First-principles data

With r2SCAN on r2SCAN+rVV10 geometries, we obtain for a surface Zn atom (bonded to 3 F and O, and to Cl of the adsorbate; 1.4 Å below the adsorbate-free surface's top heavy atom) beside intact adsorbed HfCl4 on fluorinated ZnO(10-10) (wurtzite) with F at 11.9 per nm² (surface concentration Γ = 0.75 nm⁻²) (remark: the surface is metastable, as it has a lower form; at best metastable, as a reacted form is lower; a bond of the surface opens) a Bader charge on Zn in the ground state of 1.44 e and a final-state Bader charge of Zn, including the core-hole charge of 2.04 e.